crystal & symmetry & system & theory & calculated direct band gap [eV] \\
\hline
Al$_{4}$As$_{4}$SeZn(11-20) & R3m, #160 & 6.0 Å slab & HSE06 hybrid DFT & 1.040 \\